First-principles data

| Formula | Space group | System | Method | Remark | Result |
|---|---|---|---|---|---|
| H-passivated Si0.75Ge0.25(001)-(2×1) strained to the Si lattice constant (−1.0%) | - | reaction Si3H8(g) + H* → SiH3* + Si2H6(g) (exchange with a surface group; the molecule's Si atom gives one of its own H atoms to the leaving group, and takes the surface's) at a surface Si atom, 2.36 nm² slab cell | r²SCAN+rVV10 | one random arrangement of the alloy | transition-state interatomic distance of the Si–Si bond made in the reaction 3.44 Å; distance between Si and H at the transition state, the shorter of two bonds the reaction forms 1.57 Å; TS bond distance Si-H, longer of the two bonds formed in the reaction 2.05 Å; R(Si-Si) in the transition-state geometry, bond broken 3.05 Å; TS bond length of the shorter of the two Si–H bonds that are cleaved 1.53 Å; transition-state interatomic distance of the Si–H bond broken in the reaction, larger of two values 1.73 Å |
| zinc-blende SiGe | - | Pt_Si defect, alloy with ordered site occupancy, spin-only moment 1 μ_B at charge state +1, 2 μ_B at charge state 0 | HISS | the same atoms are lower as another defect; the spin is unsure; such barriers missed their lab check, and real ones can be far lower | nonradiative electron capture barrier in the Marcus approximation, charge state +1 before capture 1.25 eV; Marcus barrier for hole capture in charge state 0 0.16 eV |
| bixbyite In2O3 | Ia-3 | Na_In defect, C2 site of the In sublattice, no net charge, 1x10^20 defects per cm^3 | PBEsol (partly with r²SCAN force constants) + T-matrix and Boltzmann transport | the same calculation in r2SCAN missed its lab check | reduction in lattice thermal conductivity at 300 K 20 %; increase in inverse thermal conductivity at 300 K 20 m K/kW |
| amorphous Ta2O5 with 4.7 OH per nm² | - | MoO2Cl2 adsorbed on a full inhibitor layer of butanethiol (bound by BuSH + OH* → C4H9S* + H2O; 3.1 per nm²), 1.27 nm² cell | rev-vdW-DF2//r²SCAN+rVV10 | not checked against measurements; includes a rearrangement of the surface; one patch of a glass that a learned potential made; the slab has a lower form | molecular ΔE_ads (negative for binding) -0.74 eV |
| BN | F-43m | N_i defect, charge 0, spin 1/2, about D2 symmetry, nucleus: N with 1 N at 1.27 Å and 2 B at 1.44 Å, part of the defect and with the most spin, mean of 2 alike | DD-PBE0 on HSE06 geometries | - | ¹⁴N isotropic hyperfine coupling constant 11.2 MHz; dipolar hyperfine coupling T of ¹⁴N (A∥ = A_iso + 2T) 23.3 MHz; ¹⁴N nuclear quadrupole coupling constant -4.24 MHz; site spin magnetisation (Voronoi-cell integration) 0.370 electrons |
| interstitial H in amorphous In-Zn oxide (In:Zn = 1:3) | - | 153-atom sample no. 1 | HISS | a learned potential made the glass; the activation energy is too high, to judge by measurements | long-range E_m from the lowest-energy site in the +1 charge state 1.25 eV |
| Co/Si-terminated CoSi2(110) with one Si atom in the outermost plane replaced by Cl | - | structural relaxation displaces chlorine from the site | RPBE on rescaled rev-vdW-DF2 geometries | the same calculation in rev-vdW-DF2 missed its lab check on pure metals; metastable, as the impurity lies lower away from the site | incorporation energy of Cl in place of Si (Cl supplied by gaseous HCl minus ½ H2, displaced atom going to crystalline Si) 0.63 eV; segregation energy relative to the equivalent site 3.8 Å below the surface (negative if this site is favored) -3.01 eV |
| quartz (SiO2) | P3221 | H_i-Al_Si, charge 0, atom: O with 1 Si at 1.59 Å and 1 Al at 1.69 Å, 1.7 Å from the defect | PBEsol ΔSCF on r²SCAN geometries | such values missed their lab check | ΔE_B(O 1s) relative to the perfect crystal -1.12 eV |
| gaseous Et2S | - | name: diethyl sulfide | binary-encounter-Bethe (BEB) theory on Hartree-Fock orbitals with an ωB97M-V threshold | not checked against measurements | energy of the electron-impact ionisation cross-section maximum 70 eV |
| Mo(N(CH3)2)4 adsorbed on Mo(110) precovered with 4.6 NH per nm² | - | simulation cell of 1.75 nm² in the surface plane | r²SCAN+rVV10//rev-vdW-DF2 | the same calculation in rev-vdW-DF2 missed its lab check on clean surfaces | adsorption energy E_ads (negative = bound) -3.17 eV |
| gas-phase ion-pair formation e⁻ + Hf(SMe)4 → Hf(SMe)3⁺ (rearranged) + SMe⁻ + e⁻ | - | - | r²SCAN-D4//ωB97X-D3(BJ) | not checked against measurements | thermodynamic threshold energy at 0 K 8.36 eV |
| near-interface oxygen vacancy in a-HfO2/a-InGa3Zn2O8 | - | site in the amorphous InGa3Zn2O8 film, 0.7 Å off interface 1, bonds to 1 gallium, 1 hafnium and 1 zinc | DFT-HSE06 | one site in one model; one charge is only metastable; the glass itself may hold the carrier; a nearby site is lower; a lower state of another sort isn't counted; includes a wider rearrangement of the stack; not converged with the cell's size; a lower structure may be missing; this method missed its lab check | (+2/+1) charge transition level above the a-InGa3Zn2O8 VBM 3.78 eV; conduction band minimum of amorphous InGa3Zn2O8 minus the (+2/+1) charge transition level -0.92 eV; (+2/+1) charge transition level above the a-HfO2 VBM 3.24 eV; conduction band minimum of amorphous HfO2 minus the (+2/+1) charge transition level 2.31 eV |
| Cl-precovered (10.3 atoms/nm²), Si-terminated C54-TiSi2(111) with adsorbed TiCl4 | - | simulation cell of 1.36 nm² in the surface plane | rev-vdW-DF2 | may include a further rebuilding of the surface; a rough estimate, and no saddle; the path's top lies elsewhere | energy barrier for the molecule to penetrate the adlayer, relative to the gas phase 0.70 eV |
| gaseous In(vinyl)2 | - | name: divinylindium | ωB97X-D3(BJ) | - | In Hirshfeld charge 0.41 e; Hirshfeld charge on each vinyl ligand -0.21 e; spin population (Hirshfeld) of the indium atom 0.72; Hirshfeld spin population on each vinyl ligand 0.14 |
| polar orthorhombic (Pca21) ZrO2 with Si on 6.25% of the cation sites | - | (111) film at -1% biaxial strain, one quasi-random Zr30Si2O64 cell, uniform polarization reversal through the tetragonal structure | r²SCAN+rVV10 | not checked against measurements; the reversed state isn't stable | barrier to reach the tetragonal phase 6.5 meV per formula unit |
| rhombohedral GeTe | - | Al_Ge defect | r²SCAN+rVV10 with HSE06 band edges | a charge may not be stable; this method missed its lab check on levels | zero-phonon line (ZPL) for hole capture at q = -1 0.41 eV; Franck–Condon relaxation energy on hole trapping by the -1 charge state 0.09 eV; emission bandwidth at 300 K for hole capture by a center of charge -1 0.16 eV |
| hexagonal GaN | - | N_i-Al_Ga, charge 0, spin 1/2, about C1 symmetry, nucleus: Ga with 4 N at 1.91 to 1.95 Å, 5.38 Å from the atom with the most spin | r²SCAN on HSE06 geometries | - | nuclear quadrupole coupling constant (NQCC) of gallium-69 6.31 MHz; site spin magnetisation (Voronoi-cell integration) 0.002 electrons |
| polar o-Hf0.5Zr0.5O2 with 6.25% of the cations replaced by La and 1.56% of the O sites left vacant as compensation | - | film constrained in plane to the (001) net of the polar phase, biaxially strained by -1%, own lowest-energy orientation, alloy modeled by one Hf15Zr15La2O63 SQS | r²SCAN+rVV10 | - | effective coordination of La atoms 6.5; mean bond length around La 2.387 Å; effective coordination of Hf atoms 6.7; mean bond length around Hf 2.126 Å; effective coordination of Zr atoms 6.6; mean bond length around Zr 2.134 Å |
| clean (110) facet of W | - | reaction Mo(MeCp)(CO)2(NO) → O* + C8H7MoNO2* (Mo(MeCp)(CO)2(NO) = dicarbonyl(methylcyclopentadienyl)(nitrosyl)molybdenum) at a full inhibitor layer of bis(dimethylamino)dimethylsilane (bound by SiMe2(NMe2)2 → SiC4H12N* + C2H6N*; 1.3 per nm²), in-plane cell area 1.48 nm², pressure of the gas 10 Pa | transition-state theory on optB88-vdW//r²SCAN+rVV10 | not checked against measurements; a spectator ligand has slipped on or left its metal; an unconfirmed saddle; the inhibitors move aside, over an unknown barrier; with estimated vibrations | log10(r_net / s⁻¹) per site at 150 °C, competing reactions neglected 2.5; log10(r_net / s⁻¹) per site at 250 °C, competing reactions neglected 1.0; log10(r_net / s⁻¹) per site at 350 °C, competing reactions neglected 0.1 |
| Si2N2O | Cmc21 | F on O's site next to a vacancy of N, charge +1, spin 1/2, about C1 symmetry, nucleus: O with 2 Si at 1.60 to 1.64 Å, 3.82 Å from the atom with the most spin | DD-PBE0 on HSE06 geometries | this charge is never the stable one | isotropic part of the ¹⁷O hyperfine tensor -51.7 MHz; ¹⁷O dipolar hyperfine coupling T (A∥ = a_iso + 2T) -5.53 MHz; nuclear quadrupole coupling constant of ¹⁷O -5.18 MHz; site spin magnetisation (Voronoi-cell integration) 0.038 electrons |
| pre-reactive complex for the silylation reaction RhCl(CO)2 + Si2H6 → Rh(SiH3)(CO)2 + SiH3Cl in the gas phase | - | singlet spin state | PW6B95-D3(BJ)//ωB97X-D3(BJ) | not checked against measurements | enthalpy relative to the separated reactants at 298 K -90.0 kJ mol⁻¹ |
| process CH2ClCH2Cl(g) + e⁻ → CH2ClCH2(g) + Cl⁺(g) + 2e⁻ | - | parent molecule: 1,2-dichloroethane | ωB97M-V//ωB97X-D3(BJ) | - | thermodynamic threshold energy at 0 K 16.56 eV |
| gas-phase reaction FeI2 → FeI + I | - | - | r²SCAN-D4//PBE0-D3(BJ) | a ground state's spin is unsure | BDE at 298 K 329.9 kJ mol⁻¹ |
| amorphous multicomponent oxide with In, Ga and Zn cations in a mole ratio of 4:1:1 | - | O vacancy holding one H (charge 0; as H on metal; the missing O was bonded to 3 In and 1 Ga; nearest metals In at 1.8 Å, In at 1.9 Å, In at 2.5 Å, In at 3.3 Å and In at 3.4 Å) | DFT-HSE06 | not checked against measurements; a learned potential made the glass; it may ionize in a larger cell | ΔE vs. the mean of the q+1 and q−1 charge states (state q never stable if ΔE > 0) 1.00 eV |
| amorphous multicomponent oxide with In, Ga and Zn cations in a mole ratio of 2:1:1 | - | O atom (bonded to 1 In and 2 Ga; 3.28 Å from the defect) at an O vacancy holding one H (charge +1; as H on metal; the missing O was bonded to 2 Ga and 1 Zn; nearest metals Ga at 1.9 Å, Zn at 1.9 Å, Ga at 2.4 Å, Ga at 2.4 Å and Ga at 3.4 Å) | HSE06 on r²SCAN geometries | such values missed their lab check; a learned potential made the glass | nuclear quadrupole coupling constant C_Q of ¹⁷O 4.17 MHz |
| a-InGaZnO4 (cooling rate 270 K/ps) | - | In atom (bonded to 5 O and 1 H; to 5 O without the defect; 1.80 Å from the defect) at interstitial H (charge -1; as H on metal; nearest metals Zn at 1.7 Å, In at 1.8 Å, Zn at 2.9 Å, Ga at 3.2 Å and In at 3.4 Å) | HSE06 on r²SCAN geometries | such values missed their lab check, which had only other elements; a learned potential made the glass; usually not the lowest form at this charge; includes a lasting rearrangement of the glass; the sign means little, as η is near 1 | C_Q (e²qQ/h) of ¹¹⁵In 300 MHz |
| Cu(111) (clean) vs. a-Al2O3 (7.2 OH nm⁻²) | - | initial uptake of Hf(NO3)4 with no inhibitor, gas-phase precursor at a pressure of 10 Pa | transition-state theory on optB88-vdW//r²SCAN+rVV10 (no better than guessing on published processes) | r2SCAN+rVV10 missed its lab check on sticking probabilities; first steps on ideal surfaces, not a film's selectivity; one patch of a glass that a learned potential made; the slab has a lower form; this approach missed its lab check on selectivity; uptake on Al2O3 may be too high; uptake on Cu(111) may be too high | lg of the substrate-to-substrate uptake rate ratio, Cu(111) divided by Al2O3, T = 150 °C 0.0; lg of the substrate-to-substrate uptake rate ratio, Cu(111) divided by Al2O3, T = 250 °C 0.0; lg of the substrate-to-substrate uptake rate ratio, Cu(111) divided by Al2O3, T = 350 °C 0.0 |
| stack of amorphous HfO2 and amorphous SiO2 between TiN(001) electrodes with 1.7 more O per nm² | - | interface 2 (with the amorphous SiO2) | LAK | one small model of the interface; the same calculation in HSE06 failed its lab check on electron barriers | hole barrier Φ_h (E_F to oxide VBM) 3.68 eV |
| diamond cubic Si | Fd-3m | F_i-N_Si, charge 0, C1 but nearly Cs symmetry, atom: the defect's N, with 3 Si as neighbours | DFT-r2SCAN | - | single-atom spring constant k_max along the stiffest direction with all other atoms clamped 20.0 eV/Å²; on-site force constant along the intermediate principal axis (all other atoms fixed) 19.0 eV/Å²; on-site force constant along the softest direction (all other atoms fixed) 9.60 eV/Å² |
| bare α-Al2O3(0001) | - | surface O atom (bonded to 3 Al, and to Al of the adsorbate; level with the adsorbate-free surface's top heavy atom; one of 3 alike) beside reacted AlEt3 (split into C2H5Al (on O) and 2 × C2H5 (on Al)), coverage 0.73 per nm² | PBEsol ΔSCF on r²SCAN+rVV10 geometries | its lab check passed, but had no case like this; other products may be lower | O 1s core-level binding energy (CLBE, from the surface's pre-adsorption vacuum level, aligned to one measured peak) 536.12 eV; O 1s relative binding energy (substrate line set to zero) 0.66 eV |
| gaseous Sn(OH)(acac)⁺ | - | doublet, cation of: (acetylacetonato)(hydroxo)tin | ωB97X-D3(BJ) | - | distance from the Sn centre to the nearest ligand O atom 1.983 Å; largest Sn–O separation between centre and ligand 2.264 Å; narrowest O–Sn–O angle 77 degrees; max. bond angle O-Sn-O 82 degrees |
| AlRu | Pm-3m | freestanding 0.75-nm-thick (100)-oriented thin film, 5 atomic layers thick, Al-terminated top and bottom, top side covered with 5.6 ordered F adatoms per nm² | PBEsol on rescaled r²SCAN geometries | not checked against measurements | surface binding energy per adsorbed F atom with respect to ½ F2 (negative if favourable, not ZPE-corrected) -4.48 eV |